First-principles data

According to PBE, MnHgTe2 (space group P-4m2) ((001) plane strained biaxially by +1.5%) has a cell parameter a of 4.638 Å, a lattice parameter c of 6.283 Å, a density of 6.274 g/cm^3, an average nearest-neighbour interatomic distance of 2.763 Å, a distance from tellurium to the closest atom in its first coordination shell of 2.722 Å and a maximum distance from Te to its first-shell neighbors of 2.885 Å.